Calculations on the elementary step Al(CH3)* → Al* + CH3* on the (211) surface of rhodium with optB88-vdW//rev-vdW-DF2 (remark: the same calculation in rev-vdW-DF2 missed its lab check) yield a barrier height from the adsorbed reactant to the transition state of 0.40 eV. With PBEsol ΔSCF on r²SCAN+rVV10 geometries, we obtain for a C atom (in C4O4W; bonded to O and W, and to Ru of the surface) of reacted W(CO)6 (split into C4O4W (on Al and Ru) and 2 × CO (on Ru)) on bare RuAl(110) (coverage 1.00 per nm²) (remark: its lab check passed, but had no case like this; other products may be lower) an EB(C 1s) (EF = 0, calibrated to one experimental line) of 285.27 eV. Calculations on the OH-covered Mo/N-terminated β-Mo2N(001) surface (supercell area of 1.08 nm²) with RPBE//rev-vdW-DF2 (remark: not checked against measurements) yield an average formation energy per adsorbate with respect to H2O and H2 gases, 0.9 adsorbates/nm² of -0.53 eV, an average formation energy per adsorbate with respect to H2O and H2 gases, 3.7 adsorbates/nm² of -0.75 eV, an average formation energy per adsorbate with respect to H2O and H2 gases, 5.6 adsorbates/nm² of -0.72 eV, an average formation energy per adsorbate with respect to H2O and H2 gases, 7.4 adsorbates/nm² of -0.69 eV, an average formation energy per adsorbate with respect to H2O and H2 gases, 9.3 adsorbates/nm² of -0.68 eV and an average formation energy per adsorbate with respect to H2O and H2 gases, 11.1 adsorbates/nm² of -0.62 eV. Calculations on the Ruddlesden-Popper form of Sr4Ti3O10 ((001) layer biaxially strained by +0.5%, I4/mmm space group) with r²SCAN+rVV10 (remark: not checked against measurements) yield an effective coordination number of Ti of 6, a largest deviation of Ti from its ideal lattice site of 0.05 Å and a largest deviation of O from its ideal lattice site of 0.06 Å. With r²SCAN+rVV10, we obtain for Sr-Si co-doped wurtzite AlN with 8.33% Sr and 8.33% Si on the cation sites (fully relaxed, single Al40Sr4Si4N48 SQS) an average Z*_Born(Al) for directions perpendicular to c of 2.56 e, a mean Born dynamical charge of Al along [0001] or [001] (c axis) of 2.70 e, an average Z*_Born(Sr) for directions perpendicular to c of 2.30 e, a mean Born dynamical charge of Sr along [0001] or [001] (c axis) of 2.34 e, an average Z*_Born(Si) for directions perpendicular to c of 3.11 e and a mean Born dynamical charge of Si along [0001] or [001] (c axis) of 3.38 e. With r²SCAN+rVV10, we obtain for the reaction Si-O + H2S → Si-SH + H-O of one molecule with one Si-O bond in organosilicate glass (SiCOH) with two methyl groups to three Si (modelled as Si27C18O45H54) (at one 1.63 Å bond picked for a low transition state, with the attacked Si bonded to 3 O and 1 C, and the leaving O to 2 Si at an angle of 140° to the bond) (remark: this method missed its lab check on reaction energies; the glass is a bond-switching model) an energy of the product minus that of the free molecule plus the empty glass of 0.15 eV. With r²SCAN+rVV10 + harmonic transition-state theory on rescaled r²SCAN geometries and vibrations, we obtain for migration of the hydrogen interstitial in IrAl intermetallic in Pm-3m (1 × 10⁵ Pa H2, excl. tunneling, ideal dilute solution assumed with no compound forming) (remark: not checked against measurements; the real crystal is probably full of vacancies, unlike this ideal one) a log10 permeability in atoms/(m·s) at 100 °C of -12.3, a log10 permeability in atoms/(m·s) at 400 °C of 1.9 and a log10 permeability in atoms/(m·s) at 800 °C of 8.5. With r²SCAN+rVV10//rev-vdW-DF2, we obtain for the reaction Ru(cymene)(chd)* + O* → Ru(cymene)* + cyclo[CH(O)CH2CH2CHCHCH]* on Ru(0001) (chd: 1,3-cyclohexadiene, cymene: p-cymene) (remark: the same calculation in rev-vdW-DF2 missed its lab check; the path may rise further; the barrier may be too low, as DFT didn't follow the whole path; only an estimate, as no saddle converged) an activation barrier with respect to the separately adsorbed reactants of 3.25 eV. With optB88-vdW//PBE0-D3(BJ), we obtain for the gas-phase reaction EtCpH → cyclo[C(CHCH3)CHCHCHCH] + H2 (EtCpH: 1-ethylcyclopentadiene) (remark: not checked against measurements) a ΔH_rxn at 298 K of 82.8 kJ/mol. With CCSD(T)//ωB97X-D3(BJ), we obtain for the gas-phase dissociative electron attachment e⁻ + AsMe2(iPr) → AsMe2⁻ + iPr (remark: not checked against measurements) a 0 K thermochemical threshold energy of 1.89 eV. Calculations on the reaction [C6H18NSi2]* + Ru(EtCp)2 → EtCp* + [C6H18NSi2]Ru(EtCp)* (Ru(EtCp)2 = bis(ethylcyclopentadienyl)ruthenium) at a full inhibitor layer of hexamethyldisilazane (bound by SiMe3(NHSiMe3) → Si2C6H18N* + ½ H2; 1.7 per nm²), less one molecule per cell, on bare (100) face of TiN (10 Pa gas pressure, 1.78 nm² cell) with transition-state theory on r²SCAN+rVV10 (remark: not checked against measurements; from a constrained structure, not a true saddle; its electronic state is in doubt; the final products' energy is unknown; with estimated vibrations) yield a log10 of the net turnover frequency in s⁻¹ at 150 °C, neglecting competing reactions of -29.3, a log10 of the net turnover frequency in s⁻¹ at 250 °C, neglecting competing reactions of -23.4 and a log10 of the net turnover frequency in s⁻¹ at 350 °C, neglecting competing reactions of -19.8. Calculations on wurtzite Al0.67Sc0.33N with 4.17% Mg on the cation sublattice and 4.17% O on the anion sublattice (fully relaxed, single Al30Sc16Mg2N46O2 SQS) with HSE06 on r²SCAN+rVV10 geometries (remark: this method missed its lab check) yield a computed Eg (counting any defect levels) of 4.44 eV. Calculations on an O atom (bonded to 2 In and 2 Zn; 2.59 Å from the defect) at an O vacancy holding one H (charge +1; as H on metal; the missing O was bonded to 4 In; nearest metals In at 2.1 Å, In at 2.2 Å, In at 2.8 Å, Zn at 3.2 Å and In at 3.2 Å) in amorphous In-Zn oxide (In:Zn = 1:1) with LAK on r²SCAN geometries (remark: such values missed their lab check; a learned potential made the glass; includes a lasting rearrangement of the glass) yield a ¹⁷O NMR quadrupolar coupling parameter C_Q of -3.28 MHz. Calculations on an O atom (neighbours Zn at 1.84 Å (which has 4 O), Zn at 1.91 Å (4 O), In at 2.03 Å (5 O); 2.3 Å from the defect) at an O vacancy holding one H (charge -1; as H on metal; the missing O was bonded to 2 In and 1 Zn; nearest metals In at 1.8 Å, In at 1.8 Å, Zn at 2.0 Å, Ga at 3.0 Å and Ga at 3.4 Å) in amorphous InGaZnO4 generated with a cooling rate of 3 K/ps with r²SCAN (remark: such values missed their lab check; a learned potential made the glass; metals trap two of the electrons, and in HSE06 such forms are almost never as stable as charge +1) yield a ¹⁷O NMR quadrupolar coupling parameter C_Q of 4.76 MHz and a quadrupolar asymmetry parameter ηQ of 0.38. With GGA-PBEsol, we obtain for (W + N)-doped rutile TiO2 (8-f.u. cell, 1 Ti replaced with W, 2 O replaced with N) (lowest in energy of the arrangements tried, relaxed to σij = 0, Cm space group, indexed on the ideal rutile cell with a ≤ b) (remark: not checked against measurements) a lattice parameter a of 4.629 Å, a b of 4.629 Å, a c lattice parameter of 2.957 Å, a V per formula unit of 31.68 Å^3 and a largest absolute difference between a cell angle and 90° of 0.7 deg. Calculations on a pseudomorphic Os film on Al(110) with rev-vdW-DF2 (remark: the same calculation in r2SCAN+rVV10 missed its lab check on wetting; the first layer mixes with or tears the substrate; a form with a torn or sheared substrate is lower) yield a differential formation energy per atom of monolayer 3 (reference: unstrained bulk metal) of 0.46 eV and an energy to add 2 monolayers together from the unstrained bulk metal, per cell with one atom in each of 1.47 eV.